We ran HSE06+D3(BJ) on an S vacancy with added F near the interface of amorphous HfO2 on monolayer WS2 (1.5 Å into the monolayer WS2 from interface 1) (remark: one site in one model; includes a wider rearrangement of the stack; its depth differs with its charge; not checked against measurements) and found that its binding energy (positive if bound) relative to interstitial F 0.9 Å into the amorphous HfO2 (Fermi level at the CBM of monolayer WS2) is -1.15 eV.